Computed values

O-precovered Ru(0001) (0.25 ML, hcp sites, 2×2), C atom (bonded to 2 O and C) of intact adsorbed CF3COOH, coverage = 0.99/nm2
functional: PBEsol ΔSCF on r2SCAN+rVV10 geometries
remark: its lab check passed, but had no case like this
C 1s binding energy (referenced to the Fermi level, calibrated to one measured line): 287.56 eV

reduced-density amorphous InGaZnO4 (ρ = 5.24 g cm⁻³), O atom (bonded to 1 In, 1 Ga and 1 Zn; 3.52 Å from the defect) at an O vacancy (charge +2; the missing O was bonded to 1 In, 1 Ga and 1 Zn; nearest metals In at 2.2 Å, Zn at 2.7 Å, Ga at 2.8 Å, Zn at 3.0 Å and Zn at 3.2 Å)
functional: r2SCAN meta-GGA
remark: not checked against measurements; a learned potential made the glass; without the cell's charged background, about 0.2 eV higher per unit of positive charge; with the core hole its sign may differ
O 1s binding energy shift in the initial-state approximation, relative to the O mean in the pristine film: -0.58 eV
O 1s binding energy shift in the initial-state approximation, relative to the same atom without the defect: 0.12 eV

the transition state of the gas-phase protolysis AlCl3 + HCOOH → Al(HCOO)Cl2 + HCl, singlet path
functional: ωB97X-D3(BJ)
incipient H–Cl bond distance: 1.29 Å
Mayer bond index for the forming H-Cl bond: 0.93

elemental silicon-I, nearest-neighbor Te_Si–O_i pair, charge +1, Cs symmetry, local vibrational mode: the 2nd highest of 2, mostly of atoms other than the defect's O
functional: r2SCAN meta-GGA
isotopic shift in harmonic frequency when the defect's ¹⁶O is replaced by ¹⁸O: -1.9 1/cm

carbon-depositing step COH* → OH* + C* on the (110) face of molybdenum
functional: rev-vdW-DF2
C–O distance in the transition state, breaking bond: 1.86 Å
ν‡ (magnitude of the imaginary frequency, fixed slab): 395 1/cm
Q_ads^TS (Bader, net): -1.33 e
ZPE correction to the forward barrier: -0.04 eV

Pca2₁ HfO2 with 6.25% B on cation sites, compensated by vacancies on 1.56% of O sites, zero stress, single Hf30B2O63 SQS, single domain, axis 1 ∥ long axis, axis 3 ∥ P (fluorite reference)
functional: DFT-LDA
remark: not checked against measurements
piezoelectric constant e33: -1.20 C/m²
piezoelectric constant e31: -1.05 C/m²
piezoelectric constant e32: -1.11 C/m²
piezoelectric constant e15: -0.04 C/m²
piezoelectric constant e24: 0.58 C/m²

substitutional N at the O site in a-InGaZnO with In:Ga:Zn = 2:1:1, on O site, pre-defect bond distances to Ga/Zn/In = 1.84/1.86/2.14 Å
functional: HSE06 (relaxed in HSE06)
remark: a learned potential made the glass; not checked against measurements, and a related check on crystals missed; the RPA puts such levels lower in energy; one site in one model; includes a lasting rearrangement of the glass
(+/−) CTL below the CBM: 0.56 eV

the aqueous conversion of [ZrF(H2O)7]³⁺ (dodecahedral, singlet) to [ZrF(H2O)6]³⁺ (capped octahedral, singlet), balanced by liquid water
functional: LC-ωPBE-D3(BJ)/SMD//B3LYP-D4 with no outer waters
remark: not checked against measurements
Gibbs energy change under standard-state conditions at 25 °C: 3.6 kJ mol⁻¹

clean Cu(111), surface Cu atom (bonded to 9 Cu, and to Ge of the adsorbate; level with the adsorbate-free surface's top heavy atom; one of 2 alike) beside intact adsorbed Ge2H6, coverage = 1.14/nm2
functional: r2SCAN on r2SCAN+rVV10 geometries
remark: partly dissociated, with a bond stretched by over 18%; at best metastable, as a reacted form is lower
Bader charge on Cu in the ground state: 0.00 e
Bader charge of Cu with the core hole (hole charge included): 0.49 e

the reaction AlI4* → AlI3* + I* on Al-terminated γ-TiAl(110)
functional: harmonic transition-state theory on r2SCAN+rVV10//rev-vdW-DF2
remark: the same calculation in rev-vdW-DF2 missed its lab check on barriers; the slab's lower magnetic state isn't used; a reactant or product has no intact minimum
base-10 logarithm of the forward reaction rate constant in s⁻¹ at 200 °C: 11.7
base-10 logarithm of the forward reaction rate constant in s⁻¹ at 300 °C: 11.8
base-10 logarithm of the forward reaction rate constant in s⁻¹ at 400 °C: 11.8

molecule of O2 occupying an interstice in an amorphous oxide of In and Zn in the atomic ratio 1:1, at a site beside a void where it rests at charge 0 as a triplet O2 molecule, with O bonded to In at 2.39 Å, and O bonded to In at 2.64 Å
functional: HSE06 hybrid DFT
remark: a learned potential made the glass; not checked against measurements, and a related check on crystals missed; one site in one model
(0/2−) CTL below the CBM: 0.50 eV
(0/−) CTL below the CBM: 0.62 eV
(−/2−) CTL below the CBM: 0.39 eV

gaseous TiCl4(PH3), name: tetrachloro(phosphine)titanium
functional: ωB97M-V without VV10//ωB97X-D3(BJ)
remark: not checked against measurements
mean static electronic polarizability volume α′: 18.8 Å3

zinc-blende gallium monoarsenide (F-43m, #216), point defect P_Ga, spin state with total moment 1 μB for defect charge +1 and 0 μB for defect charge 0, metastable form of the defect at charge 0
functional: r2SCAN meta-GGA
remark: the same atoms are lower as another defect; such values missed their lab check
structural relaxation energy of the q = +1 state from the atomic positions of the q = 0 state: 0.12 eV
Huang–Rhys factor in charge state +1, starting from the geometry of charge state 0: 7.1
effective phonon frequency ħΩ for charge state +1 in the +1/0 configuration coordinate diagram: 16 meV
structural relaxation energy of the q = 0 state from the atomic positions of the q = +1 state: 0.12 eV
Huang–Rhys factor in charge state 0, starting from the geometry of charge state +1: 6.8
effective phonon frequency ħΩ for charge state 0 in the +1/0 configuration coordinate diagram: 16 meV

amorphous SiO2 with 4.1 OH per nm², etch step (*O)3SiF + CH3F(g) → (*O)2SiF2 + *OCH3 (CH3F breaking the Si-O back bond), at the Si that starts bonded to F at 1.58, O at 1.60, O at 1.61 and O at 1.63 Å, whose 1.63 Å bond breaks, 1.45 nm² cell
functional: HSE06-D3(BJ)//r2SCAN+rVV10 with a CCSD(T) cluster correction
remark: not checked against measurements; one patch of a glass that a learned potential made; one site of one small amorphous model; the reference surface relaxed to a lower form; the surface is metastable, as it has a lower form
ΔE_ads prior to reaction (< 0 when bound): -0.37 eV
product energy minus the sum of the isolated reactant energies: -1.46 eV

Pca2₁ HfO2 with 12.5% Gd on cation sites, compensated by vacancies on 3.12% of O sites, Hf28Gd4O62 SQS (one configuration), (001) film, in-plane strain -2% biaxial, single domain, long axis labelled 1, polarization axis labelled 3 with its sense taken from the fluorite parent
functional: r2SCAN+rVV10
remark: not checked against measurements
C44: 82 GPa
C55: 78 GPa
C66: 116 GPa

amorphous indium zinc oxide with an atomic In:Zn ratio of 1:3, O atom (bonded to 1 In and 3 Zn at 1.88 to 2.19 Å), pristine, quenched model 4
functional: r2SCAN meta-GGA
remark: such values missed their lab check; a learned potential made the glass
¹⁷O quadrupole coupling C_Q (eQV_zz/h): 2.91 MHz
η (EFG): 0.33